Computed values

Compound	Symmetry	Case	Theory	Energy of the lowest plasmon by DMFT, for the best-conducting or the mean polarisation [eV]
Ti4O5	#85	double counting: following, bands: r2scan, kelvin: 600, wavelength: 5000	r2SCAN+DMFT at 600 K with no U on the anions, paramagnetic	3.30